DFT results

compound, system, functional, Pr effective coordination number, average bond length lav of Pr [Å], Hf effective coordination number, average bond length lav of Hf [Å], Zr effective coordination number, average bond length lav of Zr [Å]
Hf0.5Zr0.5O2:Pr (6.25 cat%) in the monoclinic P21/c phase with compensating V_O on 1.56% of sites, "stress-free, Hf15Zr15Pr2O63 SQS supercell, one configuration", r2SCAN+rVV10, 6.8, 2.351, 6.6, 2.127, 6.5, 2.137